Calculated properties

r2SCAN meta-GGA predicts that a (001)-oriented BaZn₂O₃ surface (#63) has an ionization potential of 4.97 eV.
r2SCAN meta-GGA predicts that Tl₅PbBi₂ (#55) has a volumetric mass density of 10.95 g cm⁻³, an E_hull (compound itself excluded from the hull) of 12 meV/atom, a cohesive energy of the solid of 2.24 eV/atom and an electronic DOS g(E_F) of 0.34 per eV per atom.
r2SCAN meta-GGA predicts that PrIr₂B₂ (#70) has a volumetric mass density of 11.99 g cm⁻³, an E_hull (compound itself excluded from the hull) of -69 meV/atom and an electronic DOS g(E_F) of 0.40 per eV per atom.
r2SCAN meta-GGA gives OsPt₈Ga₇Sn₈ (#216) a K_0 of 124 GPa.
As measured, Zr5Si4 (P41212) has a density of 5.682 g/cm³ (X-ray). r2SCAN meta-GGA predicts that Zr₅Si₄ (#14) (spin-unpolarized) has a volumetric mass density of 5.66 g cm⁻³, a cohesive energy of the solid of 6.19 eV/atom and an electronic DOS g(E_F) of 0.49 per eV per atom.
DFT-LDA predicts that CaLa₃Te₄ (#65) has a volume per atom of 31.4 Å³ per atom.
r2SCAN meta-GGA predicts that the (10-11) surface of HfTa3C2 (P-3m1) has a specific surface energy of 2.81 J/m².
DFT (PBEsol) predicts that a (100)-oriented La₄Si₃ surface (#220) has a work function of 2.22 eV.
r2SCAN+rVV10 predicts that Ga₄SnSb₂Te (#121) has a formation energy of the most stable exchange antisite pair of 0.14 eV.
r2SCAN+rVV10 gives a (011)-oriented La₂Ni₂Ag surface (#71) (spin-unpolarized) a specific surface energy of 1.13 J/m².
r2SCAN meta-GGA gives Tc₂FeCo (#216) a net magnetic moment μ of 1.59 μB/atom.
r2SCAN meta-GGA predicts that MgZr2O5 (Cmcm) has a volumetric mass density of 4.42 g cm⁻³, an E_hull (compound itself excluded from the hull) of 56 meV/atom and a cohesive energy of the solid of 6.90 eV/atom.
r2SCANh predicts that Mg₄ThTi₅O₁₆ (#8) has a calculated minimum direct energy gap of 3.34 eV, a calculated band-gap energy (incl. SOC) of 3.01 eV, a volumetric mass density of 4.59 g cm⁻³ and an E_hull (compound itself excluded from the hull) of 188 meV/atom.
GW (G0W0@r2SCAN) predicts that MgAl₂SiN₄ (#31) has a calculated bandgap of 6.44 eV.
r2SCAN meta-GGA gives ZrRhSi₂ (#62) a volumetric mass density of 6.81 g cm⁻³, an E_hull (compound itself excluded from the hull) of 59 meV/atom, a cohesive energy of the solid of 5.97 eV/atom and an electronic DOS g(E_F) of 0.43 per eV per atom.
r2SCAN+rVV10 gives Cu2MgZrSe4 (I-42m) (elements: metals) a formation energy of the most stable exchange antisite pair of 0.19 eV.